Task: estimate the r²SCAN+U result for UCdCsBr6 (#149).
Answer: formation energy -1.61 eV atom⁻¹

Q: What does r²SCAN+rVV10 give for NbAg3Se4 (#215)?
A: The elastic tensor component C11 is 51.6 GPa, the elastic tensor component C12 is 11.0 GPa and the elastic tensor component C44 is 6.2 GPa.

Task: estimate the DFT-r2SCAN result for Zn3NiZr2 (#194).
Answer: average Bader charge of Zr 1.18 e, average Bader charge of Ni -0.87 e and average Bader charge of Zn -0.49 e

Q: What does DFT-r2SCAN give for ZnCu5Ni6 (#71)?
A: The Ni 3d electron count per atom (filled states) is 9.0, the Ni 3d-band center vs. EF (occupied states) is -1.48 eV, the Cu 3d electron count per atom (filled states) is 9.7, the Cu 3d-band center vs. EF (occupied states) is -2.95 eV, the Zn 3d electron count per atom (filled states) is 10 and the Zn 3d-band center vs. EF (occupied states) is -7.30 eV.

Experimentally, UO2(O2)·4H2O (C2/c) has a formation enthalpy of -1.46 eV/atom (single crystal, 298.15 K).
Q: What does r²SCAN+rVV10 give for UO2(O2)·4H2O (#15)?
A: The formation energy is -1.50 eV atom⁻¹.

Task: estimate the DFT-r2SCAN result for HfGd2S5 (#62).
Answer: Gd-site μ_spin magnitude (incl. SOC) 6.96 μB

Q: What does r²SCAN+U give for NaFe2(HPO4)(PO4) (P-1)?
A: The G-modulus is 14.1 GPa, the Young's modulus is 37.8 GPa, the Poisson coefficient is 0.34, the ρ_calc is 2.94 g cm⁻³, the bulk modulus is 35.4 GPa and the universal anisotropy index A^U is 1.8.

Task: estimate the r²SCAN+rVV10 shifted to the HSE06 gap result for CuSmSrTe3 (#63).
Answer: n (E ∥ a, λ = 589 nm) 3.32, nb(589 nm) 3.32 and n (E ∥ c, λ = 589 nm) 3.40